First-principles data

Calculations on an O atom (bonded to 1 In, 2 Ga and 1 Zn; 3.82 Å from the defect) at interstitial H (charge +1; as a hydroxyl; nearest metals Zn at 2.4 Å, Zn at 2.5 Å, In at 2.6 Å, In at 2.8 Å and Ga at 3.3 Å) in amorphous InGaZnO4 (cooled at 3 K/ps) with LAK on r2SCAN geometries (remark: such values missed their lab check; a learned potential made the glass) yield a ¹⁷O quadrupolar coupling constant C_Q of -2.70 MHz.